Ag1 Cl5 Li4 (space group R3m), +1% uniaxial strain along [1-100] / hybrid DFT (HSE06) / calculated Eg (direct) 4.213 eV